When B2 MnPd (Pm-3m, No. 221) (+3% biaxial strain in the (110) plane) is calculated with PBEsol, the density of states within about 0.4 eV of the Fermi level is 0.578 states/eV per atom, the largest spin moment on one atom is 3.830 μB, the energy relative to the unstrained cell is 15.71 meV/atom and the mean in-plane stress, positive in tension is 5.840 GPa. Experimentally, unstrained MnPd (CuAuI type, P4/mmm) has an ordered moment of 4.4 μB (for Mn, 298 K, neutron diffraction). We ran r2SCAN on ordered Hf0.5Ti0.5N (C2, No. 5) and found that its density of states within about 0.4 eV of the Fermi level is 0.379 states/eV per atom. When Sn3C2Ge (Cm) is calculated with LDA, the density of states within about 0.4 eV of the Fermi level is 0.146 states/eV per atom. We ran PBEsol on Al4TaTi (Imma, No. 74) (+3% uniaxial strain along [010]) and found that its density of states within about 0.4 eV of the Fermi level is 0.503 states/eV per atom, its energy relative to the unstrained cell is 7.063 meV/atom and its uniaxial stress, positive in tension is 4.734 GPa. We ran r2SCAN+D3(BJ)-ATM on Sc3B5N8 (P3m1) and found that its density of states within about 0.4 eV of the Fermi level is 0.255 states/eV per atom. When magnesioferrite (magnesium ferrite) is calculated with LDA (remark: not the ground state), the density of states within about 0.4 eV of the Fermi level is 0.488 states/eV per atom, the spin polarisation near the Fermi level is 2.15 % and the largest spin moment on one atom is 4.092 μB. Experimentally, MgFe2O4 (Fd-3m) has an ordered moment of 2.48 μB (spinel, for Fe, Fe3+ on octahedral B site, 14 mol% Mg on A sites, neutron diffraction). When Cd6S3Se2Te (P4/mmm, No. 123) (at 6 GPa) is calculated with PBE+D3(BJ) (remark: doubtful), the density of states within about 0.4 eV of the Fermi level is 0.140 states/eV per atom. We ran PBEsol on Mo2W3HfN6 (P-3m1, No. 164) (-2% biaxial strain in the (0001) plane) and found that its density of states within about 0.4 eV of the Fermi level is 0.389 states/eV per atom, its energy relative to the unstrained cell is 19.13 meV/atom and its mean in-plane stress, positive in tension is -14.99 GPa.